First-principles data

r²SCAN gives ZnPd3Cu4 (Im-3m) a V/N of 13.0 Å^3/atom. r²SCAN predicts that Ge2Sn4Se5Te (P3m1) has a softest optical mode frequency at q = 0 (negative if unstable) of 25.24 cm^-1.